Simulation summary

DFT-PBE gives cupric oxide (space group P4₂/mmc, No. 131) (-1.2% strain applied along the [001] axis) an average transverse strain of 0.536 %.

DFT-PBE predicts that Pb2CGe (space group P63mc) (+3.6% uniaxial strain along [1-100]) has an average transverse strain of -1.168 %.

DFT-PBEsol gives CuZn2GaS4 (space group I-42m) (+0.75% uniaxial strain along [001]) an average transverse strain of -0.283 %.

DFT (r2SCAN) gives Ta₃AlC₂ MAX phase (-2.25% strain applied along the [0001] axis) an average transverse strain of 0.559 %.

PBE+D3(BJ) predicts that trigonal tellurium (space group P3₁21, No. 152) (-1.5% strain applied along the [112̄0] axis) has an average transverse strain of 0.415 %.

DFT-PBEsol predicts that tetragonal CsAuCl₃ perovskite (space group I4/mmm, No. 139) (+1.6% strain applied along the [001] axis) has an average transverse strain of -0.146 %.

DFT-PBEsol predicts that WMo3N4 (space group P-6m2) (-3% uniaxial strain along [0001]) has an average transverse strain of 0.827 %.

DFT-PBEsol predicts that RhCo (space group R3̄m, No. 166) (-1% strain applied along the [11̄00] axis) has an average transverse strain of 0.267 %.

DFT-PBEsol gives anatase-type SnO2 (space group I41/amd) (-3% uniaxial strain along [110]) an average transverse strain of 1.224 %.

DFT-PBE predicts that CdHgZnTe₃ (space group P3m1, No. 156) (+0.8% strain applied along the [112̄0] axis) has an average transverse strain of -0.264 %.

DFT-PBEsol predicts that In₃AlGa₂N₆ (space group P31m, No. 157) (+1.5% strain applied along the [0001] axis) has an average transverse strain of -0.372 %.

DFT (r2SCAN) gives Cd₄Hg₂SSe₅ (space group P3m1, No. 156) (+1% strain applied along the [0001] axis) an average transverse strain of -0.316 %.